Simulation summary

amorphous InGaZnO4, Ga atom (neighbours O at 1.82, 1.84, 1.86 and 1.87 Å; nearest metal Zn at 2.98 Å; 1.94 Å from the defect) at an O vacancy (charge +2; the missing O was bonded to 1 In and 2 Ga; nearest metals Ga at 1.9 Å, Ga at 2.2 Å, In at 2.3 Å, Zn at 2.8 Å and Zn at 2.9 Å)
functional: r2SCAN meta-GGA
remark: not checked against measurements; a learned potential made the glass; without the cell's charged background, about 0.2 eV higher per unit of positive charge; with the core hole its sign may differ
initial-state Ga 1s binding-energy shift (relative to its element's mean in the defect-free film): 0.09 eV
initial-state Ga 1s binding-energy shift (relative to the same atom without the defect): 0.53 eV

amorphous Ga2O3, O atom (bonded to 3 Ga at 1.81 to 1.92 Å), no defects, quench #4
functional: LAK on r2SCAN geometries
remark: such values missed their lab check; a learned potential made the glass
quadrupole coupling C_Q of ¹⁷O: 5.59 MHz

Pca2₁ HfO2 with 18.8% Ga on cation sites, compensated by vacancies on 4.69% of O sites, zero stress, one Hf26Ga6O61 special quasirandom structure (SQS)
functional: HSE06 hybrid DFT
remark: not checked against measurements
mean optical permittivity: 4.24

gas-phase dissociative ionization e⁻ + SiCpCl2 → SiCpCl⁺ + Cl + 2 e⁻
functional: r2SCAN-D4//ωB97X-D3(BJ)
remark: not checked against measurements
thermochemical threshold energy at 0 K: 10.62 eV

cyclo[CH2CH2CH2CH2CH2CH2CH2CH2]* → cyclo[CH2CH2CH2CH2CH2CH2CH2CH]* + H* on Ir(211)
functional: RPBE//rev-vdW-DF2
energy of the transition state relative to the gas-phase reactant: 0.70 eV

substitutionally doped TiO2 (α-PbO2 prototype, 8 formula units) with Al occupying 1 of the Ti sites and Cl occupying 1 of the O sites, stress-free P1 structure, lowest-energy arrangement identified
functional: HSE06 on r2SCAN+rVV10 geometries
remark: not checked against measurements; the α-PbO2-type cell's phonons weren't tested
calculated band gap: 4.06 eV

the reaction Mo(N(CH3)2)4* + H* → Mo(N(CH3)2)3* + HN(CH3)2* on Mo(110) precovered with 4.6 H per nm², 1.75 nm² cell
functional: rev-vdW-DF2
remark: this method missed its lab check on clean surfaces' barriers
activation barrier from the separately adsorbed reactants: 1.27 eV

AlMe3 adsorbed on amorphous Al2O3 with 7.2 F per nm², coverage 0.90 per nm², intact
functional: rev-vdW-DF2//r2SCAN+rVV10
remark: not checked against measurements; partly dissociated, with a bond stretched by over 18%; one small patch, and a learned potential made the glass; the surface is metastable, as it has a lower form; at best metastable, as a reacted form is lower in r2SCAN+rVV10; a bond of the surface opens
adsorption energy (against half a free Al2Me6 molecule): -0.89 eV

the gas-phase dissociative ionization e⁻ + PdH(acac) → PdH + acac⁺ (rearranged) + 2 e⁻, acac: acetylacetonato
functional: ωB97M-V//ωB97X-D3(BJ)
remark: not checked against measurements
thermochemical threshold energy at 0 K: 10.69 eV

the aqueous cleavage of the Si-O bond of SiF3-OB(OH)2 (a cluster model of borosilicate glass) by OH⁻, 3 further explicit waters, etchant at 1 mol/L, associative path
functional: B3LYP-D4/C-PCM
remark: this method missed its lab check
Gibbs energy rise at 25 °C (between the two points that set ωB97M-V's barrier): 61.2 kJ/mol

decomposition of adsorbed Ru(C2H5)(CO)2 to adsorbed Ru(C2H5)(CO) and adsorbed CO on the Ru(0001) surface
functional: r2SCAN+rVV10//rev-vdW-DF2
remark: the same calculation in rev-vdW-DF2 missed its lab check
activation barrier from the adsorbed reactant: 0.13 eV

NH2/NH-terminated amorphous Si3N4 (4.3 NH2/nm², 4.3 NH/nm²), reaction [C4H10N]H* + Hf(NMe2)4 → [C4H10N]Hf(NMe2)3* + HNMe2 (Hf(NMe2)4 = tetrakis(dimethylamido)hafnium) at a full inhibitor layer of butylamine (bound by BuNH2 → C4H11N*; 1.7 per nm²), lateral cell area 1.16 nm², under 10 Pa of gas
functional: transition-state theory on r2SCAN+rVV10
remark: not checked against measurements; an unconfirmed saddle; its edge-sharing tetrahedra may be unusually reactive; one patch of a glass that a learned potential made; other bonds change too; the slab has a lower form; with estimated vibrations
log10 of the prefactor of the reaction from the adsorbed state in s⁻¹ (250 °C): 13.1
log10 of the rate constant of the reaction from the adsorbed state in s⁻¹ (250 °C): 5.2

wurtzite gallium mononitride, V_Ga-F_N complex, charge +2, spin 3/2, about Cs symmetry, nucleus: Ga with 4 N at 1.93 to 1.94 Å, 1.94 Å from the atom with the most spin, mean of 2 alike
functional: PBEsol on HSE06 geometries
remark: a state with opposed spins is lower; the ground state is unsure
quadrupole coupling eQVzz/h of ⁶⁹Ga: 6.19 MHz
net spin on the atom (in its Voronoi cell): 0.001 electrons

gaseous Ru(C2Me2)(CO)3, name: (2-butyne)tricarbonylruthenium
functional: ωB97M-V//ωB97X-D3(BJ)
change in the cation's energy on relaxing from the neutral's geometry: -1.52 eV
change in the anion's energy on relaxing from the neutral's geometry: -0.44 eV

amorphous Ru50Ta50 with one added Ge atom, geometry-optimized from the largest cavities, site average
functional: r2SCAN meta-GGA
remark: this method missed its lab check; a learned potential made the glass; single hops understate the barrier to diffusion
barrier of the easiest single hop: 1.32 eV

diamond-cubic germanium in Fd-3m, point defect Al_i
functional: r2SCAN meta-GGA
Bader charge of the Al atom (defect charge +1): 1.20 e